DFT results

1. Ga1 Pd9 Sn2 [I4mm, No. 107], Si in an interstitial position (Si_i): r²SCAN relaxation volume of one Si interstitial 27.0 Å^3, net cell magnetic moment change ΔM for one added Si atom 0.00 Bohr magnetons
2. Se3 Ta1 [P21/m, No. 11]: r²SCAN+D4 shear modulus 25 GPa, Young's modulus E 63 GPa
3. Al2 Eu1 Mg2 N4 [Cm, No. 8], neutral vacancy on the N sublattice (V_N), N-rich: r²SCAN+rVV10 energy of formation 4.45 eV
4. eitelite Na2Mg(CO3)2, (0001) face: r²SCAN+rVV10 semilocal EA -0.13 eV, ionization potential (semilocal DFT) 5.14 eV
5. S1 Sc2 Se2 [C2/m, No. 12]: HSE06 computed minimum vertical gap between the valence and conduction bands 2.33 eV, computed Eg (with SOC) 1.33 eV
6. Au1 Cu1 S4 Sn1 Zn1 [I-4, No. 82]: r²SCAN+rVV10 ΔEf -0.43 eV per atom
7. La5 Sn2 Tc1 [Pnma, No. 62]: r²SCAN+rVV10 crystallographic density Dx 6.82 g/cc, energy above the lowest-energy combination of other phases -45 meV atom⁻¹, energy of cohesion 4.96 eV per atom, DOS at the Fermi level 0.67 per eV per atom
8. KScTe2 [R-3m]: r²SCAN+rVV10 crystallographic density Dx 4.41 g/cc, energy above the lowest-energy combination of other phases -85 meV atom⁻¹, energy of cohesion 4.02 eV per atom
9. Cu32 Ga15 Pt1 Sc16 [Im-3m, No. 229]: r²SCAN B0 121 GPa
10. inverse spinel MgGa2O4 [Imma, No. 74], B in an interstitial position (B_i): r²SCAN relaxation volume of one B interstitial 21.1 Å^3, net cell magnetic moment change ΔM for one added B atom 0.00 Bohr magnetons
11. cubic GaSb, (110) face: RPBE (remark: relaxed again to a volume 9% larger than its try's) RPBE adsorption energy of N 1.82 eV
12. Ca1 Pd6 Sc5 [P4/mmm, No. 123], neutral vacancy on the Pd sublattice (V_Pd), Pd-rich: r²SCAN energy of formation 1.87 eV
13. Ag16 Cu8 Ni1 O32 P7 [P1, No. 1]: r²SCAN V/N 12.8 Å3/atom
14. Cd1 In4 Sb4 Se1 [Cm, No. 8]: r²SCAN crystallographic density Dx 5.56 g/cc, energy above the lowest-energy combination of other phases 26 meV atom⁻¹, energy of cohesion 2.66 eV per atom
15. Al2 Ca5 Sb6 [Pbam, No. 55]: r²SCAN crystallographic density Dx 4.30 g/cc, energy above the lowest-energy combination of other phases -17 meV atom⁻¹, energy of cohesion 3.48 eV per atom; vs experiment: density = 4.26 g/cm³ (Ca5Ga2As6 type, single crystal, directly measured density, not X-ray)
16. A15 Zr3Sn, (221) face: r²SCAN γ_surf 1.61 J/m2
17. α-Zr2O(PO4)2: the study of doping limits (r²SCAN, against HSE06's band edges) n-type doping limit below the conduction band minimum 0.74 eV, EF − EV at the p-type doping limit 1.04 eV
18. Fe1 Nb4 P1 [P4/mcc, No. 124]: r²SCAN V/N 15.8 Å3/atom
19. Ga1 O3 Si1 [C2/c, No. 15]: G₀W₀@r²SCAN computed G₀W₀ quasiparticle band gap 5.48 eV
20. B1 Dy1 Ru2 [Pnma, No. 62], (001) face: RPBE RPBE E_ads(N2, molecular) -0.51 eV
21. Ga1 O4 Pt1 [I41md, No. 109], neutral vacancy on the O sublattice (V_O), O-rich: r²SCAN energy of formation 1.64 eV
22. Ga3SiCN3 [Pmn21], (120) surface, against: CdTe: r²SCAN+rVV10 ionization potential (semilocal DFT) 5.72 eV, semilocal EA 3.03 eV
23. Cr1 O32 S8 Te7 [P1, No. 1]: HSE06 computed VBM–CBM gap 1.92 eV
24. In1 S3 Sc1 [Cmc21, No. 36]: QSGW with the vertex QP energy gap at the vertex-corrected QSGW level 3.16 eV, minimum direct band gap from QSGW with vertex corrections 3.25 eV
25. AgBi15Ge16Te48 [C2]: r²SCAN+rVV10 B0 24 GPa
26. B2 Cd1 O6 Ti1 [R-3, No. 148]: HSE06 computed minimum vertical gap between the valence and conduction bands 4.59 eV
27. Al1 Mn2 Pt5 [Cmmm, No. 65]: r²SCAN net spin moment 1.15 μB/atom
28. Cs2Pt(BrO3)6 [R-3]: r²SCAN crystallographic density Dx 4.38 g/cc, energy above the lowest-energy combination of other phases 260 meV atom⁻¹, energy of cohesion 2.62 eV per atom
29. monazite-type CaSO4 [P21/c], (021) surface: r²SCAN γ_surf 0.46 J/m2
30. AlTi4N3 [P63/mmc], neutral N vacancy, N-rich: r²SCAN energy of formation 3.47 eV
31. Ge1 Pt1 V6 [Pm-3, No. 200]: OFR2 crystallographic density Dx 8.92 g/cc, DOS at the Fermi level 1.46 per eV per atom
32. Ir4 Mn1 [I4/m, No. 87]: r²SCAN ΔEf -0.19 eV per atom